{"formula": "bismuth monoselenide", "sg": "No. 14", "xc": "PET-OMAD-S (machine-learned potential)", "remark": "doubtful: it includes the strain energy of another functional's geometry", "energy relative to the P-3m1 structure [meV/atom]": 132.9}